Computed values

1. Zn substituting for Al at the Σ3 (111)[1-10] symmetric tilt grain boundary in CsCl-type RhAl, substituting on the most compressed Al site, one solute atom per 0.61 nm²: r²SCAN (remark: not checked against measurements) solute segregation energy, referenced to a substitutional site in bulk RhAl (negative values favour segregation) 0.11 eV